Computed values

| crystal | space group | functional | result |
|---|---|---|---|
| BaErCuSe3 | Cmcm | r2SCAN+rVV10 shifted to the HSE06 gap | refractive index at 589 nm (along a) 2.79; refractive index at 589 nm (along b) 2.70; refractive index at 589 nm (along c) 2.78 |
| Ba-Sr-Ag compound Ba12SrAg6 | Im-3 | DFT-r2SCAN | magnetisation 0.011 T; spin polarisation at Fermi level -9 % |
| YTiSi2O7 | C2 | r2SCAN+U | elastic constant (C46) 24.2 GPa |
| UFeGeN | P4/nmm | DFT-r2SCAN | permittivity at 633 nm (ε1) 6.3; permittivity at 633 nm (ε2) 15 |
| sodium lithium lead chloride (NaLiPbCl4) | Imma | r2SCAN+rVV10 | mean electron effective mass 0.91 electron masses |
| Ni2V3W(PO4)6 | P1 | r2SCAN+U | volume 12.1 Å³ per atom |
| Y-Au-Zn compound YAuZn4 | P-6m2 | DFT-r2SCAN | bulk modulus 102 GPa |
| V-Ru-Rh compound V5Ru6Rh | Immm | DFT-r2SCAN | resistivity times mean free path along worst axis 19.3 ×10⁻¹⁶ Ω m² |